Q: What does PBEsol give for TiNbCu2 (space group Pmm2)?
A: The near-Fermi-level density of states (DOS, window half-width ≈ 0.2 eV) is 0.729 states/eV per atom and the Fermi-surface average of vF is 3.765 10⁵ m/s.

Q: What does PBE give for TiSi (titanium monosilicide) (space group Cmmm, orthorhombic) (at 5 GPa)?
A: The near-Fermi-level density of states (DOS, window half-width ≈ 0.2 eV) is 0.535 states/eV per atom.

Q: What does r²SCAN give for Au₂InSb₃ (space group Imm2, orthorhombic)?
A: The near-Fermi-level density of states (DOS, window half-width ≈ 0.2 eV) is 0.418 states/eV per atom.

Task: estimate the PBEsol result for HfSi (hafnium monosilicide) (space group Cmmm, orthorhombic).
Answer: near-Fermi-level density of states (DOS, window half-width ≈ 0.2 eV) 0.425 states/eV per atom

Q: What does PBE give for CaZn2 (space group P6/mmm) (+1% biaxial strain in the (0001) plane)?
A: The near-Fermi-level density of states (DOS, window half-width ≈ 0.2 eV) is 0.663 states/eV per atom, the Fermi-surface average of vF is 5.676 10⁵ m/s and the ⟨σ∥⟩ (tension positive) is 0.745 GPa.

Task: estimate the MS2 result for N₄Nb₂TiZr (space group R3m, rhombohedral) (+2% equibiaxial strain in (0001), other strain components zero).
Answer: near-Fermi-level density of states (DOS, window half-width ≈ 0.2 eV) 0.408 states/eV per atom

Q: What does r2SCAN+rVV10 give for Nb₂O₆PbSr (space group P4/mmm, tetragonal) (uniaxial strain ε = +2% along [001])?
A: The near-Fermi-level density of states (DOS, window half-width ≈ 0.2 eV) is 0.318 states/eV per atom.

Q: What does PW91 give for C₂GeHgZr₄ (space group P6̄m2, hexagonal)?
A: The near-Fermi-level density of states (DOS, window half-width ≈ 0.2 eV) is 0.472 states/eV per atom.

Q: What does PBEsol give for CuZr₂ (space group I4/mmm, tetragonal)?
A: The near-Fermi-level density of states (DOS, window half-width ≈ 0.2 eV) is 0.568 states/eV per atom and the Fermi-surface average of vF is 4.227 10⁵ m/s.

Task: estimate the PBEsol result for SbTeTh (space group P4/nmm, tetragonal).
Answer: near-Fermi-level density of states (DOS, window half-width ≈ 0.2 eV) 0.497 states/eV per atom, Voigt–Reuss–Hill shear modulus 34.80 GPa, Hill-averaged Young's modulus 90.92 GPa, elastic modulus C11 112.5 GPa, elastic modulus C12 75.56 GPa and elastic modulus C13 51.10 GPa

Task: estimate the r2SCAN+D3(BJ) result for Cu₄KSe₃ (space group P4/mmm, tetragonal).
Answer: near-Fermi-level density of states (DOS, window half-width ≈ 0.2 eV) 0.414 states/eV per atom

Q: What does PBEsol give for α-elemental iron?
A: The near-Fermi-level density of states (DOS, window half-width ≈ 0.2 eV) is 0.942 states/eV per atom, the Fermi-surface average of vF is 4.119 10⁵ m/s, the spin polarization near the Fermi level is 46.63 %, the Voigt–Reuss–Hill shear modulus is 100.3 GPa, the Hill-averaged Young's modulus is 260.1 GPa and the elastic modulus C11 is 307.5 GPa.
Measurements on it find a shear modulus of 81.4 GPa (polycrystal, 293 K, soft), a Young's modulus of 200 GPa (bcc, 298 K) and a C11 of 233 GPa (α, single crystal).

Q: What does PBEsol give for HfC (hafnium(IV) carbide) (space group P6₃/mmc, hexagonal) (at 10 GPa)?
A: The near-Fermi-level density of states (DOS, window half-width ≈ 0.2 eV) is 0.225 states/eV per atom.

Q: What does PW91 give for hcp scandium (space group P6₃/mmc, hexagonal)?
A: The near-Fermi-level density of states (DOS, window half-width ≈ 0.2 eV) is 2.011 states/eV per atom, the Fermi-surface average of vF is 2.318 10⁵ m/s, the polarization-averaged intraband plasma energy is 3.779 eV, the free-carrier plasma energy in the ab plane is 3.095 eV, the Drude plasma frequency for light polarized along c is 4.867 eV and the ρ × λ (directional average) is 8.997 10⁻¹⁶ Ω m².

Q: What does rev-vdW-DF2 give for Ta2VC3 (space group Immm) (-1.5% biaxial strain in the (100) plane)?
A: The near-Fermi-level density of states (DOS, window half-width ≈ 0.2 eV) is 0.405 states/eV per atom.

Q: What does r²SCAN give for Ni (space group Fm-3m) (started as fcc)?
A: The near-Fermi-level density of states (DOS, window half-width ≈ 0.2 eV) is 1.285 states/eV per atom, the Fermi-surface average of vF is 3.426 10⁵ m/s, the spin polarization near the Fermi level is -77.57 %, the Voigt–Reuss–Hill shear modulus is 107.0 GPa, the Hill-averaged Young's modulus is 277.2 GPa and the elastic modulus C11 is 315.8 GPa.
When Ni (Fm-3m) is measured, the shear modulus is 80 GPa, the Young's modulus is 214 GPa (fcc) and the C11 is 246.5 GPa (single crystal, 293 K, adiabatic).

Q: What does PBEsol give for rutile VO2 (space group P42/mnm) (-1% biaxial strain in the (001) plane)?
A: The near-Fermi-level density of states (DOS, window half-width ≈ 0.2 eV) is 0.498 states/eV per atom, the spin polarization near the Fermi level is 87.63 %, the largest single-site spin moment (m_max) is 1.023 μ_B, the ΔE vs. the undeformed cell is 2.921 meV atom⁻¹ and the ⟨σ∥⟩ (tension positive) is -4.620 GPa.

Q: What does PBE give for C₃GeSn₄ (space group P4̄m2, tetragonal)?
A: The near-Fermi-level density of states (DOS, window half-width ≈ 0.2 eV) is 0.165 states/eV per atom.

Q: What does r²SCAN give for Ca2CuFeO4 (space group P4/mmm)?
A: The near-Fermi-level density of states (DOS, window half-width ≈ 0.2 eV) is 0.129 states/eV per atom, the spin polarization near the Fermi level is -7.01 % and the largest single-site spin moment (m_max) is 3.332 μ_B.

Q: What does revPBE give for W₂N (ditungsten nitride) (space group P4₂/mnm, tetragonal) (constrained to the Ti₂N lattice)?
A: The near-Fermi-level density of states (DOS, window half-width ≈ 0.2 eV) is 0.557 states/eV per atom.

Q: What does PBE give for Al₂CoMnPt₄ (space group R3̄m, rhombohedral)?
A: The near-Fermi-level density of states (DOS, window half-width ≈ 0.2 eV) is 0.793 states/eV per atom, the spin polarization near the Fermi level is -47.34 % and the largest single-site spin moment (m_max) is 3.635 μ_B.

Task: estimate the r²SCAN result for AsTe (space group Fm3̄m, cubic) ((111) biaxial strain, ε = -0.5%) (remark: doubtful).
Answer: near-Fermi-level density of states (DOS, window half-width ≈ 0.2 eV) 0.493 states/eV per atom and Fermi-surface average of vF 15.35 10⁵ m/s

Task: estimate the r²SCAN result for Cr₆FeNi (space group Pm3̄, cubic).
Answer: near-Fermi-level density of states (DOS, window half-width ≈ 0.2 eV) 1.057 states/eV per atom, spin polarization near the Fermi level -6.27 % and largest single-site spin moment (m_max) 2.172 μ_B

Q: What does AM05 give for Ag (metallic silver) (space group Im3̄m, cubic)?
A: The near-Fermi-level density of states (DOS, window half-width ≈ 0.2 eV) is 0.287 states/eV per atom and the Fermi-surface average of vF is 13.59 10⁵ m/s.